Simulation summary

Q: What does r2SCAN+DMFT at 600 K give for perovskite CdVO3 [Pnma] (double counting: following, kelvin: 600)?
A: The magnetic-ion character at the poorer band edge in DMFT, set to 0 if gapless or if a wide band determines the gap is 0.00 %.